First-principles data

| Compound | Space group | System | Method | Remark | Theoretical band-gap energy [eV] |
|---|---|---|---|---|---|
| orthorhombic ordered Mg0.5Cd0.25Zn0.25Se0.5S0.5 | Amm2, no. 38 | - | LDA | - | 1.58 |
| rhombohedral ordered Mg0.25Cd0.25Zn0.5S | R3m, no. 160 | -3.6% uniaxial strain along [11-20] | HSE06 | - | 2.66 |
| HfSn5Se12 | C2 | - | HSE06 | doubtful: it relaxed to a cell whose proportions differ from the given one's by over 8% | 2.08 |
| monoclinic AsI4Sb3Te4 | Cm, no. 8 | - | LDA | - | 0.70 |